{"formula": "BaTeSe2", "sg": "P4mm", "xc": "DFT (PBEsol)", "density of states within about 0.4 eV of the Fermi level [states/eV per atom]": 0.249}
{"formula": "TaNbRu6", "sg": "I4/mmm", "xc": "DFT (PBEsol)", "remark": "doubtful: it relaxed to a cell whose proportions differ from the given one's by over 8%", "density of states within about 0.4 eV of the Fermi level [states/eV per atom]": 1.108}